First-principles data

r2SCAN+rVV10 gives half-Heusler TiCoSb (space group F-43m) a magnetization M of 0.00 μB/atom. HSE06 predicts that AcCu8In7O16 (space group C2/m) has a magnetization M of 0.00 μB/atom. r2SCAN+rVV10 predicts that CaBiO2Cl (space group P2_1/m) has a magnetization M of 0.00 μB/atom. HSE06 gives SiB4O8 (space group I-4) a magnetization M of 0.00 μB/atom. r2SCAN+rVV10 gives Mg8TcCd8Sn15As32 (space group P-4) a magnetization M of 0.00 μB/atom. r2SCAN gives SrBe2N2 (space group I4/mcm) a magnetization M of 0.00 μB/atom. HSEsol predicts that Na2Sr2(O2)3 (space group C2/m) has a magnetization M of 0.00 μB/atom. r2SCAN+D4 gives Li6Ir7Te14 (space group P-3m1) a magnetization M of 0.00 μB/atom. r2SCAN+rVV10 gives BaYAgTe3 (space group Cmcm) a magnetization M of 0.00 μB/atom. r2SCAN predicts that HfRu2Ta3O12 (space group Cmm2) has a magnetization M of 0.06 μB/atom. r2SCAN gives CsY2ThAs2Te2 (space group R-3m) a magnetization M of 0.00 μB/atom. r2SCAN predicts that Zr3Fe2Ge2Si (space group Cmcm) (remark: the magnetic order is undecided) has a magnetization M of 0.53 μB/atom. r2SCAN predicts that Ti3Ni12Al (space group Im-3m) has a magnetization M of 0.00 μB/atom. r2SCAN predicts that AuPS (space group Pnma) has a magnetization M of 0.00 μB/atom. r2SCAN+rVV10 gives GdAgHg22Cd8S32 (space group P-42m) (remark: the magnetic order is undecided) a magnetization M of 0.11 μB/atom. r2SCAN gives Mg2As2O7 (space group C2/c) a magnetization M of 0.00 μB/atom. r2SCAN gives Ti6Rh4Au3 (space group I4/mmm) (remark: the magnetic order is undecided) a magnetization M of 0.26 μB/atom. r2SCAN gives W5RuOsIr5 (space group P2/m) a magnetization M of 0.00 μB/atom. r2SCAN+rVV10 predicts that RhAsSe (space group R3) has a magnetization M of 0.00 μB/atom. r2SCAN gives In2Mo4N3 (space group P-6m2) a magnetization M of 0.00 μB/atom. r2SCAN+rVV10 gives Na2BiInS4 (space group P2/c) a magnetization M of 0.00 μB/atom. HSE06 gives CaGaTaO5 (space group C2/c) a magnetization M of 0.00 μB/atom. HSE06+D3 predicts that K3Al2SbTe3 (space group C2) has a magnetization M of 0.00 μB/atom. OFR2 predicts that W2Au (space group Cmme) has a magnetization M of 0.00 μB/atom. r2SCAN+rVV10 gives Rb4CaCl6 (space group R-3c) a magnetization M of 0.00 μB/atom. HSE06 predicts that LiScIrSb (space group F-43m) has a magnetization M of 0.00 μB/atom. r2SCAN gives Cs2B3C13 (space group P6/mmm) a magnetization M of 0.00 μB/atom. r2SCAN predicts that Ti2AlGeSbTe (space group P-4m2) has a magnetization M of 0.00 μB/atom. r2SCAN predicts that Sc4Pt7As6 (space group Im-3m) has a magnetization M of 0.00 μB/atom. r2SCAN+rVV10 gives AgBe6Au11O24 (space group C2/m) a magnetization M of 0.00 μB/atom. r2SCAN+rVV10 gives CsBe8Hf8Te8 (space group P2/m) a magnetization M of 0.00 μB/atom. r2SCAN+rVV10 gives Mn4Se3Br2 (space group P-3m1) a magnetization M of 0.00 μB/atom.